First-principles data

strontium palladium antimonide (SrPdSb) in P63/mmc, (11-20) face, 11.2 Å slab
functional: DFT (r2SCAN)
electronic density of states near the Fermi level (within about 0.4 eV): 0.771 states/eV per atom

K3Na3As2PH3 in R3
functional: PET-MAD-S 1.6 (machine-learned potential)
E_f: -0.42 eV atom⁻¹

ordered GeSe0.5Te0.5 in R3m
functional: r2SCANh
theoretical largest eigenvalue gap in the neighborhood of the Fermi level: 0.963 eV
theoretical gap between the highest occupied and lowest unoccupied levels: 0.963 eV

Sb2Se2Te in R3m, silicon replacing tellurium, Si doping level: 14.3%
functional: r2SCAN+D3(BJ)
length of lattice vector a: 4.088 Å
cell length c: 29.26 Å
mean dopant–neighbour distance over the 3 closest atoms: 2.657 Å
ΔV/V (per-atom volumes): -2.121 %

Ca-Pd-Au compound Ca6PdAu5 in Cmmm, (010) face, 22.6 Å slab
functional: DFT (r2SCAN)
nearest-neighbor distance averaged over all atoms: 3.042 Å
separation of the film's two opposite outermost atomic planes: 20.37 Å
minimum distance between any two atoms: 2.949 Å

Ru-Pt-Cu-Al compound RuPt2CuAl8 in P422, cobalt replacing platinum (next to 8 Al and 2 Cu), 1/8 substitution
functional: DFT (r2SCAN)
length of lattice vector a: 5.990 Å
cell length c: 5.460 Å
mean dopant–neighbour distance over the 10 closest atoms: 2.530 Å
ΔV/V (per-atom volumes): 3.618 %

Chevrel-phase Mo3Te4
functional: hybrid DFT (HSE06)
theoretical largest eigenvalue gap in the neighborhood of the Fermi level: 1.026 eV
experimental value: band gap 0 eV (hR15, a metal, no gap)

V3Ag2 in I4/mmm
functional: BEEF-vdW
electronic density of states near the Fermi level (within about 0.2 eV): 0.811 states/eV per atom

Ag2HgGeS3Te in Cm, (010) face, 8.0 Å slab
functional: DFT-PBEsol
E_surf: 0.27 J m⁻²

CaGe2As2 in R-3m, 2D sheet, 1-layer
functional: rVV10
E_vac − E_CBM: 3.71 eV

tantalum niobium silicide (TaNb2Si2) in P4/mbm
functional: DFT (r2SCAN)
length of lattice vector a: 6.709 Å
cell length c: 3.503 Å

Mg-Zn-In compound Mg3Zn2In, (110) surface slab, thickness ≈ 9 Å, indices referred to the ordered cell, Ca substituted for the outermost Mg
functional: hybrid DFT (HSE06)
electron work function: 3.12 eV

ordered InTe0.5Se0.5 in P63mc, 2D sheet, N = 2 layers
functional: HSE06+D3
nearest-neighbor distance averaged over all atoms: 2.739 Å
vertical distance between the top and bottom atoms: 14.27 Å
mean layer spacing: 8.869 Å

SrHf2N3 in C2/m, P substituting for N (4-fold site), 1 in 15
functional: hybrid DFT (HSE06)
electronic density of states near the Fermi level (within about 0.4 eV): 0.225 states/eV per atom

yttrium scandium antimonide (Y4ScSb5) in I4/m
functional: DFT (r2SCAN)
average volume per atom: 29.1 Å³/atom

cesium manganese hydride (Cs3MnH5) in I4/mcm, potassium replacing cesium (8-fold site), 1/12 substitution
functional: DFT-PBEsol
substitutional energy: 0.12 eV